Crystal	Space group	Case	Theory	Absorption coefficient at 589 nm [per μm]	Limiting solar efficiency of a film 500 nm thick [%]	Electronic permittivity by independent particles	Abbe number
O3-sodium chromium oxide	R$\bar{3}$m	gap: own, wavelength: 589, thickness: 500	r²SCAN+U with independent particles and r²SCAN+U's gap	0.00	0.9	4.26	18.3
Co$_{15}$Sn(CO$_3$)$_{16}$	R$\bar{3}$	gap: HSE06, wavelength: 589, thickness: 500	r²SCAN+U with independent particles and HSE06's gap	0.00	0.9	3.36	35.5